Calculated properties

compound; case; functional; nearest nonbonded approach of adsorbate H to surface H [angstrom]; largest change in hydrogen-hydrogen bond length on adsorption [angstrom]
H2 adsorption on NH2- and H-covered Si(100)-2×1, one NH2 and one H per dimer, all NH2 on the same side of the row; coverage 0.85 × 10¹⁴ cm⁻², molecular state; r2SCAN+rVV10; 2.35; 0.004